Simulation summary

As dangling bond (backed by one As, one Ga and one In) with added OH near the interface of Al2O3 on As-terminated In0.5Ga0.5As(001), 1.3 Å inside In0.5Ga0.5As from interface 2, where its bottom As-terminated (001) surface meets Al2O3 / HISS (remark: one site in one model; a lower structure may be missing; the passivant also bonds to other atoms; the passivant doesn't stay bonded at the defect; the defect moves or rebonds away from this site; its depth differs with its charge; the same calculation in HSE06 missed its lab check) / Fermi level position above the In0.5Ga0.5As VBM where the stable charge state changes between 0 and -2 0.16 eV
(101) surface of α-cristobalite SiO2 with 4.9 Q³ silanols/nm², band of the O-H stretch of weakly hydrogen-bonded OH bonded to Si (the higher in wavenumber of 2 such; 3 modes per cell) at the reacting site before the step O-H* + HfBr4 → O-HfBr3* + HBr, cell covering 1.6 square nanometres / rev-vdW-DF2 (remark: such values missed their lab check in r2SCAN+rVV10) / harmonic vibrational frequency (intensity-weighted average) 3622 cm⁻¹
gaseous Hf(NMe2)3(OAc), name: (acetato)tris(dimethylamido)hafnium / binary-encounter-Bethe (BEB) theory on G0W0 levels//ωB97X-D3(BJ) (remark: not checked against measurements) / total electron-impact ionization cross section at 8 eV 0.0408 Å² / total electron-impact ionization cross section at 10 eV 1.09 Å² / total electron-impact ionization cross section at 12 eV 2.53 Å² / total electron-impact ionization cross section at 15 eV 6.14 Å² / total electron-impact ionization cross section at 20 eV 14.6 Å² / total electron-impact ionization cross section at 30 eV 26.8 Å²
Σ5 (001) twist grain boundary in CsCl-type IrAl / DFT (r2SCAN) (remark: not checked against measurements) / work of separation of the perfect crystal along the grain boundary planes 6.39 J/m²
ZrF4 (β polymorph), (-111) surface, reaction Zr* + 4 F* + 3 HNMe2(g) → Zr vacancy + ZrF(NMe2)3(g) + 3 HF(g) at a top Zr atom (originally bonded to 6 F), simulation cell with a 1.80 nm² cross-section parallel to the surface / RPBE//r2SCAN+rVV10 (remark: r2SCAN+rVV10 missed its lab check on which materials etch) / ΔE_rxn per atom removed (overall reaction) 4.37 eV
aqueous conversion of [Ge(C6H5O3)(OH)3(H2O)] (distorted octahedral, singlet, ligand bound by 1 carbonyl O and 1 phenolic O) to [Ge(C6H5O3)(OH)3] (trigonal bipyramidal, singlet, ligand bound by 1 carbonyl O and 1 phenolic O), balanced by liquid water; ligand, in any protonation state: maltolate / ωB97M-V/SMD//B3LYP-D4 with no outer waters (remark: not checked against measurements) / standard Gibbs free energy change at 25 °C -17.7 kJ/mol
a-InZnO (In:Zn = 1:3), O atom (bonded to 1 In and 3 Zn; 2.49 Å from the defect) at an O vacancy (charge +2; the missing O was bonded to 1 In and 3 Zn; nearest metals Zn at 2.3 Å, In at 2.3 Å, Zn at 2.6 Å, Zn at 2.7 Å and Zn at 2.7 Å) / HSE06 on r2SCAN geometries (remark: such values missed their lab check; a learned potential made the glass) / ¹⁷O quadrupole coupling constant (C_Q) -2.58 MHz
4H-SiC(11-20) passivated with hydrogen except at the sites involved, reaction SiH3CH3(g) → SiH2CH3* + H* (dissociative adsorption; SiH2CH3 goes to the C atom and H to the Si atom) at two bonded surface atoms (bare Si and bare C), calculated in a cell of 1.07 square nanometers / transition-state theory on rev-vdW-DF2//r2SCAN+rVV10 (remark: r2SCAN+rVV10 missed its lab check on barriers) / base-10 logarithm of the forward reaction rate (s⁻¹ per vacant site) for the gaseous reactant at 1 Torr and 1100 °C 2.4 / base-10 logarithm of the forward reaction rate (s⁻¹ per vacant site) for the gaseous reactant at 1 Torr and 1350 °C 2.4 / base-10 logarithm of the forward reaction rate (s⁻¹ per vacant site) for the gaseous reactant at 1 Torr and 1600 °C 2.4 / base-10 logarithm of the forward reaction rate constant (s⁻¹) from the adsorbed complex at 1100 °C 10.5 / base-10 logarithm of the forward reaction rate constant (s⁻¹) from the adsorbed complex at 1350 °C 10.7 / base-10 logarithm of the forward reaction rate constant (s⁻¹) from the adsorbed complex at 1600 °C 10.8
amorphous In-Ga-Zn oxide (In:Ga:Zn = 5:1:3), hydroxyl's O at interstitial H (charge +1) / LAK ΔSCF on r2SCAN geometries (remark: a learned potential made the glass; without the cell's charged background, about 0.2 eV higher per unit of positive charge; some sites aren't minima in HSE06; some sites include a lasting rearrangement of the glass) / site-averaged O 1s CLS (25 sites, site BE minus mean O BE in the defect-free film) 1.55 eV / E_b(O 1s, lowest of 25 sites) − E_b(O 1s, defect-free film mean) 0.81 eV / O 1s core-level binding energy shift relative to the O average in the defect-free film (maximum over 25 sites) 2.19 eV / average O 1s BE shift for the 8 sites with 2 In and 1 Zn nearest neighbors (vs. the O mean in the defect-free film) 1.53 eV / O 1s BE shift vs. the defect-free film's O mean (average of the 7 sites with 3 In as bonded neighbors) 1.47 eV
wurtzite aluminium nitride, Ga on the Al site adjacent to Li on the Al site, charge 0, spin 1, about Cs symmetry, nucleus: Al with 4 N at 1.87 to 1.91 Å, 4.62 Å from the atom with the most spin, mean of 2 alike / hybrid DFT (HSE06) / e²qQ/h of ²⁷Al 5.17 MHz / asymmetry parameter η 0.50 / atomic spin population (Voronoi partitioning) -0.003 electrons / PAW-sphere s spin population of the atom -0.003 electrons / p-orbital spin population in the atom's PAW sphere -0.005 electrons / d-projected spin magnetization within the atom's PAW sphere 0.003 electrons
wurtzite gallium(III) nitride, Fe on the Ga site adjacent to Zn on the Ga site, charge -1, spin 5/2, about Cs symmetry, nucleus: Ga with 4 N at 1.94 to 1.95 Å, 3.19 Å from the atom with the most spin, mean of 2 alike, the higher in isotropic coupling's size of 2 such / DD-PBE0 on HSE06 geometries (remark: the isotropic part lacks core polarization) / ⁶⁹Ga isotropic hyperfine coupling 7.18 MHz / b(⁶⁹Ga) (axial hf term, A∥ = a + 2b) 0.94 MHz
CH3 adsorbed on Ru(10-15) precovered with 1.2 chd per nm², 1.69 nm² cell, chd: 1,3-cyclohexadiene / r2SCAN+rVV10//rev-vdW-DF2 (remark: the same calculation in rev-vdW-DF2 missed its lab check on clean surfaces) / adsorption energy (negative values indicate binding) -2.41 eV
wurtzite ZnO (P63mc), Pb on Zn's site, net spin 0 μB at charge +2 and 1 μB at charge +1 / hybrid DFT (HSE06) / ΔQ (+2/+1) 1.78 amu^½ Å / peak atomic displacement for the +2/+1 charge-state pair 0.18 Å
zinc-blende gallium(III) phosphide, Li on the Ga site, charge -1, spin 1/2, about C3v symmetry, nucleus: Li with 4 P at 2.33 to 2.54 Å, part of the defect, 2.54 Å from the atom with the most spin / r2SCAN on HSE06 geometries / ⁷Li isotropic hyperfine coupling constant -6.59 MHz / ⁷Li dipolar hyperfine coupling T (A∥ = a_iso + 2T) 1.74 MHz / e²qQ/h for ⁷Li -0.15 MHz / atomic spin population (Voronoi partitioning) 0.048 electrons
SiBr3CH3 adsorbed on Si-terminated ZrSi2(021) (c < a < b) / optB88-vdW//rev-vdW-DF2 (remark: the same calculation in rev-vdW-DF2 missed its lab check on binding energies) / harmonic ΔG_ads at 200 °C, 10 Pa 0.68 eV / harmonic ΔG_ads at 300 °C, 10 Pa 0.93 eV / harmonic ΔG_ads at 400 °C, 10 Pa 1.18 eV
hydroxylated monoclinic ZrO2(-111), with 4.5 bridging OH per nm², C atom (bonded to H, 2 C and Co; one of 5 alike) of intact adsorbed CoCp(CO)2, coverage 0.75 per nm² / r2SCAN ΔSCF on r2SCAN+rVV10 geometries (remark: not checked against measurements) / core-level C 1s binding-energy shift (relative to C bonded to H, 2 C and Co in gaseous CoCp(CO)2) -0.49 eV / initial-state part of the C 1s shift (relative to C bonded to H, 2 C and Co in gaseous CoCp(CO)2) 0.48 eV / final-state (screening) part of the C 1s shift (relative to C bonded to H, 2 C and Co in gaseous CoCp(CO)2) -0.97 eV